Computed values

## monoclinic HfO2 [P21/c], interstitial Li, net spin 1 μB at charge 0 and 0 μB at charge -1
HISS results
remark: one charge is never the lowest (negative U); the host also self-traps holes; such values missed their lab check
full width at half maximum of the emission band at 0 K for hole capture at charge -1: 0.50 eV

## reduced-density amorphous InGaZnO₄ (ρ = 5.24 g cm⁻³), In atom (bonded to 6 O; to 5 O without the defect; 3.14 Å from the defect) at interstitial H (charge +1; as a hydroxyl; nearest metals In at 2.8 Å, Zn at 2.9 Å, In at 3.0 Å, Zn at 3.0 Å and In at 3.1 Å)
HSE06 on r2SCAN geometries results
remark: such values missed their lab check, which had only other elements; a learned potential made the glass; includes a lasting rearrangement of the glass
¹¹⁵In nuclear quadrupole coupling constant (C_Q): -221 MHz

## β-Si₃N₄, C-for-N substitution adjacent to a C-for-N substitution, charge -1, spin 1/2, on the N site with 3 Si at a mean 1.73 Å and the N site with 3 Si at a mean 1.73 Å, about C3h symmetry, nucleus: N with 3 Si at 1.70 to 1.74 Å, 2.89 Å from the atom with the most spin, mean of 3 alike
HSE06 hybrid DFT results
remark: this charge is never the stable one
Np↑ − Np↓ in the atom's PAW sphere: 0.002 electrons

## gaseous GaH(AsH3)⁻, doublet, anion of: (arsine)hydridogallium
ωB97X-D3(BJ) results
zero-point vibrational energy: 0.727 eV
smallest harmonic wavenumber: 120 cm-1
ω_max (harmonic): 2216 cm-1

## V_C near the interface of SiO₂ on the polar faces of 4H-SiC, 3.8 Å inside 4H-SiC from interface 1, SiO₂/4H-SiC on the (0001) Si face
HISS results
remark: one site in one model; shallow levels aren't counted
q(EF = E_VBM), 4H-SiC: 2 e
defect charge state with the Fermi level at the conduction band edge of 4H-SiC: -2 e

## C₂H₄ on the (321) surface of molybdenum
r2SCAN+rVV10//rev-vdW-DF2 results
remark: the same calculation in rev-vdW-DF2 missed its lab check on binding energies
adsorption free energy in the harmonic approximation at 200 °C and 10 Pa: -0.89 eV
adsorption free energy in the harmonic approximation at 300 °C and 10 Pa: -0.63 eV
adsorption free energy in the harmonic approximation at 400 °C and 10 Pa: -0.36 eV

## gaseous methyltrioxorhenium (ReO3Me), O atom (bonded to Re; one of 3 alike), one molecule in free space
r2SCAN on r2SCAN+rVV10 geometries results
net Bader charge of the oxygen atom in the ground state: -0.73 e
Bader charge on O in the core-hole state, including the charge of the hole: -0.42 e

## bare Co(0001), Cl atom (in Cl3MoO; bonded to Mo, and to 2 Co of the surface) of the adsorbed product of the step MoOCl4 → MoOCl3* + Cl*, coverage 1.19 per nm²
r2SCAN ΔSCF on r2SCAN+rVV10 geometries results
remark: not checked against measurements; the product may have lower forms
Cl 2p3/2 binding energy shift relative to Cl bonded to Mo in gas-phase MoOCl₄ (work function of the adsorbate-free surface added): -2.20 eV
initial-state term of ΔEB(Cl 2p3/2) relative to Cl attached to Mo in MoOCl₄ gas, after adding the work function Φ of the adsorbate-free surface: 0.13 eV
Cl 2p3/2 final-state shift (screening part only) vs. Mo-bonded Cl in MoOCl₄(g), after adding the adsorbate-free surface work function: -2.33 eV

## the reaction cyclo[CH(SiCl)CHCHCHCH]* → cyclo[CH(Si)CHCHCHCH]* + Cl* on Ni/Si-terminated NiSi(111)
harmonic transition-state theory on rev-vdW-DF2 results
remark: this method missed its lab check on barriers
log10(k1/s⁻¹), forward step, T = 200 °C: 8.4
log10(k1/s⁻¹), forward step, T = 300 °C: 9.3
log10(k1/s⁻¹), forward step, T = 400 °C: 9.8
log10 of the reverse reaction rate per site in s⁻¹ at unit coverages and 300 °C: 3.6

## perovskite-type SrTiO₃ in which barium replaces 1 of the strontium atoms in 8 formula units, space group R3m, zero stress, pseudocubic axes with a ≤ b ≤ c
r2SCAN+rVV10 results
remark: not checked against measurements; functionals disagree on how polar it is; omits the quantum motion that keeps real SrTiO3 non-polar; includes local shifts around the defects
average polar shift of Ti in the a direction: 0.045 angstrom
average b-axis polar displacement of titanium atoms: 0.045 angstrom
average c-axis polar displacement of titanium atoms: 0.045 angstrom

## vitreous Ta₂O₅, one He atom, lowest-energy site in one cell, centered 3.16 Å from the nearest atom of the pristine glass, shortest contact He–O 3.16 Å
PBE0-D3(BJ) on r2SCAN+rVV10 geometries results
remark: not checked against measurements; a learned potential made the glass
incorporation energy E_inc (free-gas reference, negative means bound): -0.07 eV

## reaction Ru(tmm)(CO)3* + O* → Ru(CH2C(CH)CH2)(CO)3* + OH* on Ru(10-11), tmm: trimethylenemethane
harmonic transition-state theory on r2SCAN+rVV10//rev-vdW-DF2 results
remark: the same calculation in rev-vdW-DF2 missed its lab check on barriers
200 °C forward rate constant per site at unit coverages, log10(k/s⁻¹): -0.4
300 °C forward rate constant per site at unit coverages, log10(k/s⁻¹): 2.0
400 °C forward rate constant per site at unit coverages, log10(k/s⁻¹): 3.7
log10 of the reverse reaction rate per site in s⁻¹ at unit coverages and 300 °C: -0.5

## single Cu adatom on a pseudomorphic two-layer Ni film on Cu(100)
DFT (PBEsol) results
remark: not checked against measurements; the added element's arrangement is assumed
Ed (hopping, easiest direction): 0.647 eV
adatom–surface atom exchange barrier, Eex: 1.029 eV

## substrate-free ZrO₂ film with a thickness of 2 cation layers, cut parallel to the (100) plane of the polar Pca21 crystal, polar axis along c, clean surfaces
LDA on r2SCAN+rVV10 geometries results
remark: not checked against measurements; the film left that phase as it relaxed, and what it became depends on the search
slab energy in excess of the bulk crystal divided by the total area of both surfaces: 1.548 J/m²
E_rel (reference: bulk monoclinic P21/c): 1283.8 meV per cation
abs(E_vac(top face) − E_vac(bottom face)): 0.00 eV

## hydroxylated α-Al₂O₃(0001) slab bearing 15.3 bridging OH per square nanometer of surface, band of the Si-Cl stretch of Cl bonded to Si (mixed with the motion of the slab's own bonds; one mode per cell) at the reacting site after the step O-H* + SiH2Cl2 → O-SiH2Cl* + HCl, slab model with a cell area of 1.4 nm²
rev-vdW-DF2 results
remark: the product may have lower forms
average length of the bonds undergoing the stretching vibration: 2.107 angstrom

## wurtzite GaN [P63mc], Si on N's site, charge 0, spin 1/2, about C1 symmetry, nucleus: Ga with 4 N at 1.92 to 1.95 Å, 5.0 Å from the atom with the most spin
DD-PBE0 on HSE06 geometries results
e²qQ/h for ⁶⁹Ga: -7.35 MHz
integrated spin magnetization in the atom's Voronoi volume: 0.006 electrons

## 4H-SiC, Cl-for-C substitution adjacent to a N-for-C substitution, 4H polytype, charge 0, on the C site with 4 Si at 1.88 to 1.90 Å, atom: N with 3 Si at 1.74 to 1.78 Å, part of the defect
HSE06 ΔSCF on r2SCAN geometries results
remark: such values missed their lab check
N 1s core-level shift with respect to N_C in the +1 charge state: -2.06 eV

## Rh [Fm-3m], freestanding 0.95-nm-thick (100)-oriented thin film, 5-layer slab at 300 K, current in the [001] direction
PBEsol on rescaled r2SCAN geometries results
remark: not checked against measurements
ballistic conductance divided by width (Gb/W): 23.0 G₀/nm
Sharvin conductance per unit area: 1.89 ×10¹⁵ S/m²
specific ballistic conductance (G/A) divided by its bulk value: 0.789
σ/σ_bulk in the constant relaxation time approximation with τ = τ_bulk: 0.591

## ordered Ga₀.₁₂₅Al₀.₈₇₅N [Cm], Co interstitial defect, ordered alloy, elemental reference states for all atomic chemical potentials
r2SCAN with HSE06 band edges results
remark: a lower state may be missing; not checked against measurements
defect formation enthalpy with the Fermi energy at midgap: 4.88 eV
favoured charge state with the Fermi energy at the middle of the band gap: 1 e

## interstitial Li in a-C:H (36 at.% H), net charge +1, Fermi energy at midgap, cell average over ground-state sites
r2SCAN+rVV10 on r2SCAN geometries results
remark: not checked against measurements; the glass is a bond-switching model
solution energy with bulk lithium as the reference state: -0.08 eV
solution energy relative to an isolated Li atom: -1.70 eV

## W (110), bare, reaction Hf(NMe2)4 → Hf(NMe2)3* + NMe2* (Hf(NMe2)4 = tetrakis(dimethylamido)hafnium) at a full inhibitor layer of butyl(dimethylamino)dimethylsilane (bound by SiMe2(nBu)(NMe2) → SiC8H20N* + ½ H2; 2.0 per nm²), 1.48 nm² periodic slab model
r2SCAN+rVV10 results
remark: not checked against measurements
ΔETS (vs. separated reactants): 1.61 eV
Ea from the adsorbed state: 2.52 eV
transition-state energy difference between the inhibited and uninhibited surfaces (inhibited − uninhibited, each at its best site): 5.19 eV

## Si(100)-(2×1), with one H on each dimer atom, reaction Si-H* + MoO2Br2 → Si-(MoO2Br2·H)*, 1.18 nm² cell
HSE06-D3(BJ)//r2SCAN+rVV10 results
remark: not checked against measurements
reaction energy before product desorption, relative to the separated reactants: -0.94 eV

## gaseous Si(nPr)(OMe)⁻, doublet, anion of: methoxo(propyl)silicon
ωB97X-D3(BJ) results
net atomic charge of silicon in the Hirshfeld scheme: -0.29 e
Hirshfeld charge on the propyl ligand: -0.36 e
sum of Hirshfeld atomic charges over the OCH3 ligand: -0.35 e
spin population (Hirshfeld) of the silicon atom: 0.75
Hirshfeld spin population on the propyl ligand: 0.14
Hirshfeld ρ_spin(OCH₃): 0.11

## vitreous SiO₂, reaction Si-O + HF → Si-F + H-O of one molecule with one Si-O bond, single typical site: bond length 1.62 Å, Si under attack with 4 O neighbors, departing O with 2 Si neighbors and a bond angle of 128°
r2SCAN+rVV10 results
remark: barely checked against measurements; a learned potential made the glass; probably about 0.2 eV too low, to judge by coupled cluster on molecules
relative TS energy ΔETS (w.r.t. the gas-phase reactant and guest-free glass): 0.86 eV
E_act with respect to the molecule's most favorable state next to the bond: 1.26 eV

## Cl⁻ production by DEA to gas-phase HfHCl₂ with HfHCl as the neutral fragment
B2GP-PLYP-D3(BJ)//ωB97X-D3(BJ) results
remark: not checked against measurements
Eth (thermochemical, 0 K): 1.93 eV

## initially clean rutile SnO₂(110) with 4.7 adsorbed HCl molecules per nm², in-plane supercell area: 1.29 nm2
r2SCAN+rVV10 results
remark: from a provisional projection; sensitive to the slab's thickness
average H–O ICOHP of added H bonded to 1 O: -8.90 eV
ICOBI bond index of the H–O bonds, averaged over added H with O coordination number 1: 0.73

## epsilon-Ni₃N, DFT-r2SCAN optimised crystal structure
PBEsol + Boltzmann transport with a constant mean free path results
remark: the same calculation in r2SCAN missed its lab check; so anisotropic that a polycrystal's value can lie far from the mean
single-band carrier concentration at 295 K from the absolute value of the mean RH: 2.35 ×10²² cm⁻³
carrier Hall mobility normalised to a mean free path of 1 nm at 295 K: 1.83 cm2/V·s

## amorphous In-Ga-Zn oxide (In:Ga:Zn = 1:4:1), O atom (bonded to 3 Ga at 1.85 to 1.93 Å), defect-free, quenched sample 2
r2SCAN with semicore states results
remark: such values missed their lab check; a learned potential made the glass
oxygen-17 quadrupolar coupling C_Q: 4.37 MHz

## the aqueous equilibrium [Si(C6H4O2)2(OH)2]²⁻ + C6H6O2 ⇌ [Si(C6H4O2)3]²⁻ + 2 H2O, ligand, in any protonation state: catecholate
ωB97M-V/C-PCM//B3LYP-D4 with no outer waters results
remark: not checked against measurements, and ωB97M-V/SMD's mean absolute error on binding constants is 8.1 log units
logarithm of the equilibrium constant (log_10 K) at 25 °C: 10.3

## C54-TiSi₂, Sn–vacancy pair moving on the Ti sublattice, path: the lowest for long-range travel along one line
DFT (PBEsol) results
remark: not checked against measurements
migration barrier: 4.11 eV

## β polymorph of Ga₂O₃ (C2/m) with 9.5×10²⁰ germanium atoms per cm³ in place of 2.5% of its gallium atoms, r2SCAN cell dimensions of the dopant-free crystal, periodic neutral dopants on 4-coordinate sites with O ligands, local point group m, spin-orbit effects excluded
TASK on r2SCAN geometries results
remark: not checked against measurements; another form is close in energy, and other methods may prefer it
rigid-band Fermi level above the CBM of the pristine host at the same electron density: 0.971 eV
DOS at the Fermi level in the rigid-band approximation (undoped host, same electron density): 1.8e+21 per eV per cm³

## gas-phase DI process e⁻ + GaH(PH₃) → 2e⁻ + GaH⁺ + PH₃
r2SCAN-D4//ωB97X-D3(BJ) results
remark: not checked against measurements
Eth (thermochemical, 0 K): 8.66 eV